DFT results

We ran r²SCAN on SrLa2Sn9 [P4/mmm] and found that its shear modulus is 27.7 GPa, its Young's modulus is 71.0 GPa, its Poisson ratio is 0.28, its density is 7.12 g/cm³, its hydrostatic bulk modulus is 54.6 GPa and its universal anisotropy index is 0.36. We ran r²SCAN+rVV10 shifted to the HSE06 gap on ZnGa2Po4 [P-42m] and found that its theoretical onset above band gap is 0.11 eV, its onset of direct absorption at 10 per μm is 1.67 eV, its direct absorption at 589 nm is 29 per μm and its efficiency of an ideal solar cell 0.5 μm thick by direct absorption is 13.9 %. We ran HSE on TlPO3 [P21/c] and found that its theoretical band gap is 5.05 eV. When CaGeTe2 [Pm] is calculated with r²SCAN+rVV10, the gap slope with pressure is -43.6 meV/GPa, the theoretical gap slope with log volume is 1.50 eV, the theoretical least direct gap slope with log volume is 1.13 eV and the hydrostatic bulk modulus is 34.5 GPa. When Gd5Sn4 [Pnma] is calculated with r²SCAN, the theoretical band gap is 0.00 eV. We ran r²SCAN on SrRuO4 [I41/a] and found that its elastic constant (C16) is -17.1 GPa. We ran r²SCAN+rVV10 on C16H14Br2S2 [P1] and found that its nearest neighbours (C–H) is 1.08 Å, its nearest neighbours (C–C) is 1.38 Å, its nearest neighbours (C–S) is 1.82 Å and its nearest neighbours (C–Br) is 1.90 Å. We ran r²SCAN+rVV10 on RbYbSiS4 [P2_12_12_1] and found that its volume is 25.0 Å³ per atom. We ran r²SCAN on MnAu3Zn4 [I4/mmm] and found that its site moments (Mn) is 4.03 μB. When FeTi4(PO4)6 [C2] is calculated with r²SCAN+U, the energy above hull is 0.0 meV/atom and the density is 3.05 g/cm³. When C13H15N3O2 [P-1] is calculated with r²SCAN+rVV10, the gap slope with pressure is -59.6 meV/GPa, the theoretical gap slope with log volume is 0.79 eV, the theoretical least direct gap slope with log volume is 0.61 eV and the hydrostatic bulk modulus is 13.2 GPa. When C3H9Li2NO7S [P-1] is calculated with r²SCAN+rVV10 shifted to the HSE06 gap, the refractive index at 589 nm (at 52° from b) is 1.51, the refractive index at 589 nm (at 34° from c) is 1.56 and the refractive index at 589 nm (at 19° from a) is 1.59. When Sc3Pd2Ga [P4/mmm] is calculated with r²SCAN, the mean Bader charge (Sc) is 1.55 e, the mean Bader charge (Pd) is -1.63 e and the mean Bader charge (Ga) is -1.37 e. We ran r²SCAN on CaPtP [P2_13] and found that its volume is 20.1 Å³ per atom. When CsThTe2Br [P2_1/m] is calculated with r²SCAN+rVV10, the electron mass (along b) is 0.39 m_e and the electron mass (along c) is 1.1 m_e. When C5H6Cl2HgI2N2 [P-1] is calculated with r²SCAN+rVV10, the mean Bader charge (Hg) is 0.52 e, the mean Bader charge (C) is 0.55 e, the mean Bader charge (N) is -1.31 e, the mean Bader charge (H) is 0.08 e, the mean Bader charge (I) is -0.42 e and the mean Bader charge (Cl) is -0.15 e.